Calculated properties

* AlO(OH) (Pmn21): r2SCAN+D4 ρ 3.56 g/cc, ΔE vs. competing phases 24 meV atom⁻¹ [measured: density = 3.533 g/cm³ (δ)]
* YbRu2P2 (I4/mmm): r2SCAN ρ 9.33 g/cc, ΔE vs. competing phases -132 meV atom⁻¹, atomisation energy per atom 5.37 eV per atom, total DOS at the Fermi energy 0.45 per eV per atom
* RbS₃Ta (P6₃mc, No. 186): r2SCAN+rVV10 ρ 4.67 g/cc, ΔE vs. competing phases 9 meV atom⁻¹, atomisation energy per atom 4.99 eV per atom
* GaNb₄ScSi₃ (P1̄, No. 2): r2SCAN ρ 6.38 g/cc, ΔE vs. competing phases 21 meV atom⁻¹, atomisation energy per atom 5.91 eV per atom, total DOS at the Fermi energy 0.20 per eV per atom
* Ba₂CuHg (Fm3̄m, No. 225): r2SCAN ρ 6.67 g/cc, ΔE vs. competing phases 122 meV atom⁻¹, atomisation energy per atom 2.31 eV per atom, total DOS at the Fermi energy 1.01 per eV per atom
* lanthanum oxyiodide (LaOI) (P4/nmm, No. 129): rev-vdW-DF2 ρ 5.96 g/cc, ΔE vs. competing phases -170 meV atom⁻¹
* TaNbSe2Cl2 (P3m1): r2SCAN+D4 ρ 6.61 g/cc, ΔE vs. competing phases 36 meV atom⁻¹
* magnesium tetraboride (MgB₄) (Pnma, No. 62): r2SCAN ρ 2.52 g/cc, ΔE vs. competing phases -7 meV atom⁻¹, atomisation energy per atom 5.47 eV per atom [measured: density = 2.495 g/cm³ (pycnometry)]
* C₂MoTi (R3̄m, No. 166): r2SCAN ρ 6.85 g/cc, ΔE vs. competing phases 109 meV atom⁻¹, atomisation energy per atom 6.91 eV per atom, total DOS at the Fermi energy 0.31 per eV per atom
* KO₆Te₂Y (P2₁/c, No. 14): r2SCAN ρ 4.62 g/cc, ΔE vs. competing phases 23 meV atom⁻¹, atomisation energy per atom 4.67 eV per atom
* Y2WO6 (C2/c): r2SCAN+rVV10 ρ 6.73 g/cc, ΔE vs. competing phases 16 meV atom⁻¹, atomisation energy per atom 7.16 eV per atom [measured: Y2WO6 (P21/m): density = 6630 kg/m³]
* Hg₂MgO₆Te (C2/m, No. 12): r2SCAN ρ 9.03 g/cc, atomisation energy per atom 3.42 eV per atom
* Mo₅Nb (P3̄m1, No. 164): r2SCAN ρ 9.93 g/cc, ΔE vs. competing phases 2 meV atom⁻¹, atomisation energy per atom 5.82 eV per atom, total DOS at the Fermi energy 0.50 per eV per atom
* Ge₂LaRu₂ (I4/mmm, No. 139): r2SCAN+rVV10 ρ 8.68 g/cc, ΔE vs. competing phases -122 meV atom⁻¹, atomisation energy per atom 5.89 eV per atom, total DOS at the Fermi energy 0.38 per eV per atom
* Ti3Au2C2 (R-3m): r2SCAN ρ 9.91 g/cc, ΔE vs. competing phases -10 meV atom⁻¹, atomisation energy per atom 5.94 eV per atom, total DOS at the Fermi energy 0.49 per eV per atom
* Ba2CaCu2AuO7 (Pmmm): r2SCAN+rVV10 ρ 7.08 g/cc, ΔE vs. competing phases 45 meV atom⁻¹, atomisation energy per atom 4.77 eV per atom, total DOS at the Fermi energy 0.23 per eV per atom
* NO₄PW (P4mm, No. 99): r2SCAN ρ 5.76 g/cc, atomisation energy per atom 5.82 eV per atom
* IrY (P2₁3, No. 198), spin-paired calculation: r2SCAN ρ 11.21 g/cc, atomisation energy per atom 6.20 eV per atom
* Ge₂SnYb₂ (P4/mbm, No. 127): r2SCAN ρ 8.74 g/cc, ΔE vs. competing phases -32 meV atom⁻¹, atomisation energy per atom 3.72 eV per atom, total DOS at the Fermi energy 0.74 per eV per atom
* AuCdSr (Pnma, No. 62): r2SCAN ρ 8.43 g/cc, ΔE vs. competing phases -29 meV atom⁻¹, atomisation energy per atom 2.75 eV per atom, total DOS at the Fermi energy 0.51 per eV per atom
* TaSeS (P3m1): LDA ρ 8.44 g/cc, total DOS at the Fermi energy 0.49 per eV per atom
* In2ZrBr3Cl3 (Cm): r2SCAN+rVV10 ρ 4.20 g/cc, atomisation energy per atom 3.66 eV per atom
* Ca₂Ge₂Tl (P4/mbm, No. 127): r2SCAN ρ 5.63 g/cc, atomisation energy per atom 3.35 eV per atom, total DOS at the Fermi energy 0.441 per eV per atom
* A15 GaNb₃ (Pm3̄n, No. 223): PBE ρ 8.32 g/cc, ΔE vs. competing phases 41 meV atom⁻¹, atomisation energy per atom 6.08 eV per atom, total DOS at the Fermi energy 1.71 per eV per atom